First-principles data

Calculations on CuAgB2S4 in I-4 (+2.4% biaxial strain in the (100) plane) with GGA-PBEsol yield a lowest optical phonon frequency at Γ (imaginary shown as negative) of 64.47 1/cm.